| Crystal | Space group | Case | Method | Remark | Result |
|---|---|---|---|---|---|
| Co₂Fe₇ | No. 164 | (0001) plane strained biaxially by +0.5% | optPBE-vdW | - | electronic DOS in a window of about ±0.2 eV centered on the Fermi energy 0.544 states/eV per atom; spin polarisation in the vicinity of the Fermi level -7.61 %; maximum site-projected spin moment 2.608 Bohr magnetons; elastic strain energy 0.593 meV per atom; average in-plane stress (tensile positive) 1.852 GPa |
| Co2PtPd | Pmmm | - | PBEsol+SOC | - | electronic DOS in a window of about ±0.2 eV centered on the Fermi energy 1.169 states/eV per atom; maximum site-projected spin moment 1.822 Bohr magnetons; maximum absolute local orbital moment 0.099 Bohr magnetons |
| Au₂CuNi₃Sn₂ | No. 6 | - | optPBE-vdW | - | electronic DOS in a window of about ±0.2 eV centered on the Fermi energy 0.549 states/eV per atom |
| MnNb₂ | No. 139 | - | r2SCAN+SOC | - | electronic DOS in a window of about ±0.2 eV centered on the Fermi energy 0.479 states/eV per atom |
| Al₅Cu₃NiRh | No. 99 | - | LDA | - | electronic DOS in a window of about ±0.2 eV centered on the Fermi energy 0.314 states/eV per atom |
| NiAs-type ScTe | - | shear strain of +2.25% between the [11̄00] and [112̄0] directions | MS2 | - | electronic DOS in a window of about ±0.2 eV centered on the Fermi energy 0.767 states/eV per atom |
| CoPd4Ni2Au | P4mm | - | MGGAC | - | electronic DOS in a window of about ±0.2 eV centered on the Fermi energy 0.800 states/eV per atom; spin polarisation in the vicinity of the Fermi level -64.58 %; maximum site-projected spin moment 2.197 Bohr magnetons |
| B₄GaMg | No. 191 | - | LDA | - | electronic DOS in a window of about ±0.2 eV centered on the Fermi energy 0.156 states/eV per atom |
| O₅Pd₃Sr₂ | No. 65 | at 15 GPa | optB88-vdW | doubtful | electronic DOS in a window of about ±0.2 eV centered on the Fermi energy 0.603 states/eV per atom |
| Mo₂Ti₅ | No. 139 | - | r²SCAN | - | electronic DOS in a window of about ±0.2 eV centered on the Fermi energy 1.496 states/eV per atom |
| CuMoNb₂ | No. 123 | - | HSE12s | - | electronic DOS in a window of about ±0.2 eV centered on the Fermi energy 0.655 states/eV per atom; Fermi-surface average of vF 4.822 10⁵ m/s |
| GeSi₅W₃ | No. 107 | - | HSE | - | electronic DOS in a window of about ±0.2 eV centered on the Fermi energy 0.053 states/eV per atom |
| Nb₃V | No. 63 | - | SCAN | - | electronic DOS in a window of about ±0.2 eV centered on the Fermi energy 1.428 states/eV per atom |
| SSe₃SnTi | No. 8 | - | r2SCAN+rVV10 | - | electronic DOS in a window of about ±0.2 eV centered on the Fermi energy 0.234 states/eV per atom |
| Li₂Na₂O₄Ta | No. 12 | - | r²SCAN | - | electronic DOS in a window of about ±0.2 eV centered on the Fermi energy 0.215 states/eV per atom |
| α-Cr | - | (001) plane strained biaxially by -1% | r²SCAN | - | electronic DOS in a window of about ±0.2 eV centered on the Fermi energy 0.615 states/eV per atom; Fermi-surface average of vF 5.723 10⁵ m/s; elastic strain energy 4.189 meV per atom; average in-plane stress (tensile positive) -6.233 GPa |
| Ba₂GaOSr | No. 123 | - | LDA | - | electronic DOS in a window of about ±0.2 eV centered on the Fermi energy 0.669 states/eV per atom; Voigt–Reuss–Hill shear modulus 25.32 GPa; VRH-averaged elastic modulus E 63.98 GPa; second-order elastic constant C11 81.13 GPa; second-order elastic constant C12 16.76 GPa; second-order elastic constant C13 31.37 GPa |
| UNi4Zn | F-43m | - | HSE | - | electronic DOS in a window of about ±0.2 eV centered on the Fermi energy 0.600 states/eV per atom |
| Ag4SnBi | F-43m | - | GGA-PBEsol | - | electronic DOS in a window of about ±0.2 eV centered on the Fermi energy 0.362 states/eV per atom |
| CMo₃NRu | No. 44 | - | LDA | doubtful: the average over energy may be far from the value at the Fermi level itself, and can even change the other way | electronic DOS in a window of about ±0.2 eV centered on the Fermi energy 0.678 states/eV per atom |
| CoFe₂Pt | No. 139 | - | WC | - | electronic DOS in a window of about ±0.2 eV centered on the Fermi energy 1.118 states/eV per atom; Fermi-surface average of vF 2.992 10⁵ m/s; spin polarisation in the vicinity of the Fermi level -26.86 %; maximum site-projected spin moment 2.598 Bohr magnetons; spin-orbit-induced magnetic anisotropy energy (positive for an easy axis) 0.228 meV per atom; MAE density (easy axis if positive) 3.009 MJ/m³ |
| In₃Te₄ | No. 166 | - | vdW-DF | - | electronic DOS in a window of about ±0.2 eV centered on the Fermi energy 0.205 states/eV per atom |
| AlCa₆FeO₂ | No. 225 | - | LAK | - | electronic DOS in a window of about ±0.2 eV centered on the Fermi energy 1.166 states/eV per atom; spin polarisation in the vicinity of the Fermi level -56.25 %; maximum site-projected spin moment 3.077 Bohr magnetons |
| hexagonal Pd₂Si | - | -0.75% strain applied along the [112̄0] axis | LDA | - | electronic DOS in a window of about ±0.2 eV centered on the Fermi energy 0.202 states/eV per atom; elastic strain energy 0.284 meV per atom; uniaxial stress (tension positive) -0.853 GPa |
| Cu₆Sn | No. 166 | at the lattice parameters of Cu₆Ge | HSE | - | electronic DOS in a window of about ±0.2 eV centered on the Fermi energy 0.210 states/eV per atom |
| Zr6NiSn2 | P-62m | on the lattice of Zr6NiGa2 | GGA-PBEsol | - | electronic DOS in a window of about ±0.2 eV centered on the Fermi energy 0.942 states/eV per atom |
| La3RhTe2 | I4/mmm | - | r2SCAN+SOC | - | electronic DOS in a window of about ±0.2 eV centered on the Fermi energy 0.695 states/eV per atom |
| Ta | No. 225 | - | vdW-DF-cx | - | electronic DOS in a window of about ±0.2 eV centered on the Fermi energy 1.195 states/eV per atom; Fermi-surface average of vF 5.780 10⁵ m/s |
| WGe2 | Fddd | on the lattice of TiGe2 | r2SCAN-L | - | electronic DOS in a window of about ±0.2 eV centered on the Fermi energy 0.405 states/eV per atom |
| As₂LaNi | No. 129 | (001) plane strained biaxially by +2% | HSE | - | electronic DOS in a window of about ±0.2 eV centered on the Fermi energy 0.379 states/eV per atom; elastic strain energy 7.928 meV per atom; average in-plane stress (tensile positive) 3.051 GPa |
| P₃Rh₄Sr | No. 123 | - | optB86b-vdW | - | electronic DOS in a window of about ±0.2 eV centered on the Fermi energy 0.354 states/eV per atom |
| LuNi₃Si₂ | No. 191 | - | vdW-DF-C09 | - | electronic DOS in a window of about ±0.2 eV centered on the Fermi energy 0.673 states/eV per atom |